| crystal | system | functional | remark | IR intensity per cell summed over both in-plane directions [km/mol] |
|---|---|---|---|---|
| α-cristobalite SiO2(101) with 4.9 single silanols per nm² | band of the umbrella of CH3 bonded to C (mixed with the wag of CH2 bonded to C and O; 3 modes per cell) at the reacting site after the step O-H* + Hf(OEt)4 → O-Hf(OEt)3* + EtOH, 1.6 nm² cell | PBEsol | not checked against measurements; the product may have lower forms; rough, from few k-points | 6.8 |